At the WC level, Hg3PbTe4 (space group #215) shows an energy of formation of -0.07 eV per atom.
According to LDA, ordered Hf0.75Zr0.25C (space group #139) (remark: doubtful: it includes the strain energy of another functional's geometry) has an energy of formation of -1.04 eV per atom.